DFT results

Crystal	Space group	Method	E_form [eV/atom]
ordered Ga0.4Al0.6Sb	Cm, monoclinic	PET-MAD-S 1.6 (machine-learned potential)	-0.25